Calculated properties

| compound | space group | system | method | remark | result |
|---|---|---|---|---|---|
| trigonal Ge4Sb2Te7 | - | neutral Te-on-Sb antisite defect (Te_Sb), supercell size: 52 atoms | HSE06 | - | theoretical largest eigenvalue gap in the neighborhood of the Fermi level 0.322 eV; theoretical gap between the highest occupied and lowest unoccupied levels 0.000 eV |
| Cu2ZnSnS4 | I-4 | C substituting for S, 1 in 16 | HSE06 | - | theoretical largest eigenvalue gap in the neighborhood of the Fermi level 0.769 eV; theoretical gap between the highest occupied and lowest unoccupied levels 0.447 eV; net μ_spin per cell 0.000 μ_B; maximum spin magnetic moment on a single atom 0.004 μ_B |
| BiMg2PO6 | Cmcm | Ge substituting for P (Ge_P), 1/4 substitution | DD-r2SCANH | doubtful | theoretical largest eigenvalue gap in the neighborhood of the Fermi level 3.763 eV |
| AlIn2ScN4 | R-3m | neutral O interstitial defect (O_i), supercell size: 32 atoms | RS-DDH | - | theoretical largest eigenvalue gap in the neighborhood of the Fermi level 2.422 eV; theoretical gap between the highest occupied and lowest unoccupied levels 2.422 eV |